hydrogen interstitial defect in amorphous In-Sn-Zn oxide of metal composition In:Sn:Zn = 3:1:2, model 2 (145 atoms/cell), Fermi level at E_C, reservoir ½H2; HSE06 (relaxed in HSE06) (remark: a learned potential made the glass; not checked against measurements; includes a lasting rearrangement of the glass); formation energy at the most stable site (charge -1, as a hydroxyl beside two trapped electrons) 0.08 eV
interstitial H in amorphous In-Ga-Mg oxide (In:Ga:Mg = 1:1:1), 154-atom sample no. 6, Fermi level at the conduction band minimum, against ½H2; HSE06 (remark: a learned potential made the glass; not checked against measurements; includes a lasting rearrangement of the glass); formation energy at the most stable site (charge -1, as a hydroxyl beside two trapped electrons) -0.73 eV